DFT results

DFT-LDA run on InSbSe3 (space group Cmc21), sheet, 2 layers finished: ionization energy = 5.37 eV
r²SCAN run on (010) Al₅NP₃As surface (space group Imm2), 3.8-Å-thick slab finished: ionization energy = 5.64 eV
r2SCAN+SOC run on Hf₂S₃Te, sheet (remark: doubtful) finished: ionization energy = 5.23 eV
HSE run on (110) SnSr₂O₄ surface (space group Cmce), 7.8-Å-thick slab finished: ionization energy = 5.88 eV